Li2CN2 (I4/mmm) by r2SCAN → direction-averaged hole mass mh (harmonic mean) 1.138 m₀